Calculated properties

According to ωB97M-V//ωB97X-D3(BJ), the unimolecular decomposition of CoF3(g) to CoF2(g) and F(g) (remark: not checked against measurements) has a bond dissociation energy at 0 K of 2.90 eV.

At the PBE0-D3(BJ)//ωB97X-D3(BJ) level, the unimolecular decomposition of TaCl3Br2(g) to TaCl3Br(g) and Br(g) (remark: not checked against measurements) shows a bond dissociation energy at 0 K of 2.95 eV.

At the B2GP-PLYP-D3(BJ)//ωB97X-D3(BJ) level, the gas-phase dissociation RuCpH(CO)2 → RuCp(CO)2 + H (remark: not checked against measurements) shows a bond dissociation energy at 0 K of 3.19 eV.

At the r²SCAN-D4//ωB97X-D3(BJ) level, the gas-phase dissociation Ta(GeH3)Cl4 → Ta(GeH3)Cl3 + Cl (remark: not checked against measurements) shows a bond dissociation energy at 0 K of 3.98 eV.

At the r²SCAN-D4//ωB97X-D3(BJ) level, the unimolecular decomposition of SnH2I2(g) to SnH2I(g) and I(g) (remark: not checked against measurements) shows a bond dissociation energy at 0 K of 2.58 eV.

According to B2GP-PLYP-D3(BJ)//ωB97X-D3(BJ), the gas-phase dissociation BeBr2 → BeBr + Br (remark: not checked against measurements) has a bond dissociation energy at 0 K of 4.72 eV.

According to PBE0-D3(BJ)//ωB97X-D3(BJ), the dissociation of gaseous PbS into Pb and S atoms (remark: not checked against measurements; an atom's spin-orbit lowering may be too small) has a bond dissociation energy at 0 K of 3.80 eV.

At the r²SCAN-D4//ωB97X-D3(BJ) level, the gas-phase dissociation Zr(CH2SiMe3)Cl3 → Zr(CH2SiMe3)Cl2 + Cl (remark: not checked against measurements) shows a bond dissociation energy at 0 K of 5.15 eV.

At the r²SCAN-D4//ωB97X-D3(BJ) level, the unimolecular decomposition of SiFClBr2(g) to SiFClBr(g) and Br(g) (remark: not checked against measurements) shows a bond dissociation energy at 0 K of 3.89 eV.

According to ωB97M-V//ωB97X-D3(BJ), the unimolecular decomposition of CF2ClCF2Cl(g) to CF2ClCF2(g) and Cl(g) (parent molecule: 1,2-dichlorotetrafluoroethane) (remark: not checked against measurements) has a bond dissociation energy at 0 K of 3.62 eV.

According to CCSD(T)//ωB97X-D3(BJ), the gas-phase dissociation ZrCl2(OMe) → ZrCl2 + OCH3 (remark: not checked against measurements) has a bond dissociation energy at 0 K of 5.41 eV.

According to B2GP-PLYP-D3(BJ)//ωB97X-D3(BJ), the gas-phase dissociation WCl5(OiPr) → WCl5 + OiPr (remark: not checked against measurements) has a bond dissociation energy at 0 K of 3.29 eV.

According to r²SCAN-D4//ωB97X-D3(BJ), the gas-phase dissociation MnI(CO) → MnI + CO (remark: not checked against measurements) has a bond dissociation energy at 0 K of 0.97 eV.

According to PBE0-D3(BJ)//ωB97X-D3(BJ), the gas-phase dissociation As(NMe2) → As + NMe2 (remark: not checked against measurements; a ground state's spin is unsure) has a bond dissociation energy at 0 K of 2.20 eV.

At the B2GP-PLYP-D3(BJ)//ωB97X-D3(BJ) level, the gas-phase dissociation Zn(Me-amd) → Zn + Me-amd (Me-amd: N,N'-dimethylacetamidinato) (remark: not checked against measurements) shows a bond dissociation energy at 0 K of 1.31 eV.

At the PBE0-D3(BJ)//ωB97X-D3(BJ) level, the gas-phase dissociation CoCp(CO)2 → CoCp(CO) + CO (remark: not checked against measurements; the double hybrid and the other functionals disagree) shows a bond dissociation energy at 0 K of 1.36 eV.